La2Ir4Si4ON [P4/mmm] / HSE06 / density of states within about 0.4 eV of the Fermi energy: 0.248 states/eV per atom
Al2Cu6CoAg3 [Cm] / PBEsol / density of states within about 0.4 eV of the Fermi energy: 0.514 states/eV per atom / spin polarisation in the vicinity of the Fermi level: -37.33 % / maximum spin magnetic moment on a single atom: 1.517 μB